crystal; case; method; remark; result
In-Ga-Zn oxide (amorphous, 3:1:1 metal atomic ratio); O atom (bonded to 2 Ga and 1 Zn at 1.83 to 1.97 Å), quenched structure 4, no defects; r2SCAN with semicore states; "such values missed their lab check; a learned potential made the glass"; quadrupole coupling C_Q of ¹⁷O 4.62 MHz
indium zinc oxide (amorphous, 1 In per 3 Zn); "O atom (bonded to 1 In and 3 Zn; 3.00 Å from the defect) at interstitial H (charge +1; as a hydroxyl; nearest metals Zn at 2.3 Å, Zn at 2.4 Å, Zn at 2.4 Å, Zn at 2.6 Å and Zn at 2.6 Å)"; r2SCAN; "such values missed their lab check; a learned potential made the glass"; "quadrupole coupling C_Q of ¹⁷O 1.32 MHz; field-gradient asymmetry η 0.78"
indium zinc oxide (amorphous, 1 In per 1 Zn); "O atom (bonded to 1 In and 2 Zn; 3.06 Å from the defect) at an O vacancy holding one H (charge -1; as H on metal; the missing O was bonded to 1 In and 3 Zn; nearest metals Zn at 1.8 Å, Zn at 2.1 Å, In at 2.2 Å, Zn at 2.4 Å and Zn at 3.3 Å)"; HSE06 on r2SCAN geometries; "such values missed their lab check; a learned potential made the glass; it may ionize in a larger cell; metals trap two of the electrons, and in HSE06 such forms are almost never as stable as charge +1"; quadrupole coupling C_Q of ¹⁷O 4.99 MHz
amorphous InGaZnO4 cooled from the melt at 3 K/ps; "O atom (bonded to 3 In and 1 Ga; 3.52 Å from the defect) at interstitial H (charge -1; as H on metal; nearest metals Ga at 1.6 Å, Zn at 2.0 Å, Zn at 2.4 Å, Ga at 3.1 Å and Zn at 3.1 Å)"; r2SCAN; "such values missed their lab check; a learned potential made the glass; usually not the lowest form at this charge"; "quadrupole coupling C_Q of ¹⁷O 3.11 MHz; field-gradient asymmetry η 0.31"